Formula	Symmetry	System	Theory	Calculated electronic band gap [eV]
TaMo3 (110) surface	Fm-3m	13.4-Å-thick slab	HSE06	0.00
Mg2Cd3S4Te (11-20) surface	R3m	6.3-Å-thick slab	optB88-vdW	1.89
Ag9Cu	Pmmm	-	HSE12s	0.00
Hf5Zr3S4	Cm	-	r2SCAN	0.00
NbCoGe	F-43m	-	HSE06	1.67
Nb5SiAs2	I4/mcm	(101) surface, 11.4 Å film	TM	0.00
WCu6Ni	P4/mmm	-	PBEsol	0.00
In3Ga3P2SbAs3	P1	-	GW (G0W0 from r²SCAN)	0.79
Ag2SiTe3	Cc	-	HISS+SOC	1.13
Sr2Pd3 (110) surface	Cmce	9.7-Å-thick slab	HSE06	0.00
Cs3RbOBr2	Immm	-	PBE0-1/3	3.08
Bi2Sb4STe8	Cm	isolated sheet, 1 monolayer	LDA	0.55